Simulation summary

The (110) surface of V4W3Mn in P4/mmm (8.5 Å film) was studied in DFT (r2SCAN), where its surface energy equals 3.12 J/m². The (001) surface of RhTi2 in Cmcm (10.9 Å thick film) was studied in DFT (r2SCAN), where its surface energy equals 2.06 J/m². The (10-10) surface of Au3Sc4Ge in R-3m (4.1 Å thick film) was studied in DFT (r2SCAN), where its surface energy equals 1.29 J/m². The (101) surface of SnV8 in I4/mmm (8.6 Å thick film) was studied in DFT (r2SCAN), where its surface energy equals 2.35 J/m². The (101) surface of CoRhTi4 in P4/mmm (11.4 Å thick film) was studied in DFT (r2SCAN), where its surface energy equals 2.47 J/m². Within DFT (r2SCAN), the (10-11) surface of ScTi3In3 in P63/m (7.8 Å film) is found to have a surface energy of 1.45 J/m². The (001) surface of IrPt8 in I4/mmm (5.8 Å film) was studied in PET-MAD-S 1.6 (machine-learned potential), where its surface energy equals 2.02 J/m². The (010) surface of PtCaSi in P21/c (5.7 Å thick film) was studied in DFT-PBEsol, where its surface energy equals 1.19 J/m². Within rSCAN, the (010) surface of Ag2K2GeSe4 in Fddd (10.2 Å thick film) (remark: doubtful: it includes the strain energy of another functional's geometry) is found to have a surface energy of 0.25 J/m². Within r2SCAN+SOC, the (10-10) surface of In3Ti2Hf3 in P63/mcm (14.2 Å thick film) (remark: doubtful: it includes the strain energy of another functional's geometry) is found to have a surface energy of 1.69 J/m². The (100) surface of Zr2Sc6O in C2/m (11.6 Å thick film) was studied in hybrid DFT (HSE06) (remark: doubtful: it includes the strain energy of another functional's geometry), where its surface energy equals 1.37 J/m². Within DFT-PBEsol, the (100) surface of CoAlGe in P4/nmm (9.7 Å film) is found to have a surface energy of 1.56 J/m². Within r2SCAN+SOC, the (110) surface of TiIrZnGa in F-43m (12.9 Å film) (remark: doubtful: it includes the strain energy of another functional's geometry) is found to have a surface energy of 1.63 J/m². Within HISS, the (101) surface of ZrSc4N4 in I4/m (11.4 Å thick film) (remark: doubtful: it includes the strain energy of another functional's geometry) is found to have a surface energy of 1.95 J/m². The (010) surface of PdK2S2 in Cmc21 (17.2 Å thick film) was studied in hybrid DFT (HSE06), where its surface energy equals 0.53 J/m². The (100) surface of Cu2InGaSe2Te2 in C2 (11.8 Å film) was studied in PET-OMAD-S (machine-learned potential), where its surface energy equals 0.54 J/m².